First-principles data

In2NiCu in P4/mmm was studied in r2SCAN, where its D(E) averaged from about 0.2 eV below to about 0.2 eV above EF equals 0.254 states/eV per atom, its mean Fermi velocity ⟨vF⟩ equals 9.994 10⁵ m/s, its orientationally averaged unscreened plasma frequency equals 6.809 eV, its in-plane Drude plasma frequency equals 6.897 eV, its intraband plasma frequency ωp (E ∥ c) equals 6.628 eV and its ⟨ρλ⟩ (orientational average) equals 11.30 10⁻¹⁶ Ω m².
Within PBEsol, C2 Ti1 Zr1 in #166 is found to have a D(E) averaged from about 0.2 eV below to about 0.2 eV above EF of 0.155 states/eV per atom, a mean Fermi velocity ⟨vF⟩ of 5.374 10⁵ m/s, an orientationally averaged unscreened plasma frequency of 3.383 eV, an in-plane Drude plasma frequency of 3.294 eV, an intraband plasma frequency ωp (E ∥ c) of 3.555 eV and a ⟨ρλ⟩ (orientational average) of 27.46 10⁻¹⁶ Ω m².
Within LDA, Fe1 Ga1 Hf1 Ir1 in #216 is found to have a D(E) averaged from about 0.2 eV below to about 0.2 eV above EF of 0.143 states/eV per atom and a mean Fermi velocity ⟨vF⟩ of 2.624 10⁵ m/s.
MnP-type PtGe (under biaxial strain of +1.5% in the (100) plane) was studied in PBEsol, where its D(E) averaged from about 0.2 eV below to about 0.2 eV above EF equals 0.281 states/eV per atom, its strain energy per atom equals 4.772 meV atom⁻¹ and its ⟨σ∥⟩ (tension positive) equals 3.050 GPa.
Within PBEsol, ZnGa7 in Fm-3m is found to have a D(E) averaged from about 0.2 eV below to about 0.2 eV above EF of 0.382 states/eV per atom.
Within r2SCAN, Ca2 La1 Y1 in #99 is found to have a D(E) averaged from about 0.2 eV below to about 0.2 eV above EF of 1.366 states/eV per atom, a mean Fermi velocity ⟨vF⟩ of 1.694 10⁵ m/s, an orientationally averaged unscreened plasma frequency of 1.987 eV, an in-plane Drude plasma frequency of 1.990 eV, an intraband plasma frequency ωp (E ∥ c) of 1.981 eV and a ⟨ρλ⟩ (orientational average) of 26.10 10⁻¹⁶ Ω m².
As1 Cu1 Pd1 in #129 (with the lattice vectors of RhPdAs) was studied in LDA, where its D(E) averaged from about 0.2 eV below to about 0.2 eV above EF equals 0.450 states/eV per atom.
kotulskite (PdTe) (uniaxial strain ε = +2.4% along [1-100]) was studied in LDA, where its D(E) averaged from about 0.2 eV below to about 0.2 eV above EF equals 0.495 states/eV per atom, its strain energy per atom equals 2.412 meV atom⁻¹ and its uniaxial stress σ (positive in tension) equals 1.651 GPa.
Within r2SCAN, Ag2 La1 Mg2 in #139 is found to have a D(E) averaged from about 0.2 eV below to about 0.2 eV above EF of 0.658 states/eV per atom, an orientationally averaged unscreened plasma frequency of 5.298 eV, an in-plane Drude plasma frequency of 5.390 eV, an intraband plasma frequency ωp (E ∥ c) of 5.111 eV, a ⟨ρλ⟩ (orientational average) of 10.98 10⁻¹⁶ Ω m² and a ρ0λ within the basal plane of 10.78 10⁻¹⁶ Ω m².
Within r2SCAN+SOC, Au1 Pt5 in #123 is found to have a D(E) averaged from about 0.2 eV below to about 0.2 eV above EF of 1.278 states/eV per atom.
Within r2SCAN, InGaB2As4 in Amm2 (on the lattice of InGaB2P4) is found to have a D(E) averaged from about 0.2 eV below to about 0.2 eV above EF of 0.011 states/eV per atom.
Within SCAN, Hf1 Pd3 in #221 is found to have a D(E) averaged from about 0.2 eV below to about 0.2 eV above EF of 0.156 states/eV per atom and a mean Fermi velocity ⟨vF⟩ of 4.011 10⁵ m/s.